{"formula": "oxygen vacancy near the interface of silicon (001) with SiO₂", "case": "0.0 Å into the Si from interface 1, total charge 0, reaction: Si-Si + NH3 → Si-NH2 + H-Si", "xc": "r²SCAN + harmonic transition-state theory", "remark": "one path at one site in one model; the bonds that change differ from those named; may include a change elsewhere in the stack; more than one step, with one saddle converged; only H's modes are counted, with one too many at the saddle; no tunnelling; not checked against measurements", "KIE (kH/kD) of the forward reaction at 125 °C": 3.2, "KIE (kH/kD) of the forward reaction at 400 °C": 1.8, "kinetic isotope effect on the reverse rate constant, kH/kD, at 125 °C": 1.1, "kinetic isotope effect on the reverse rate constant, kH/kD, at 400 °C": 1.0}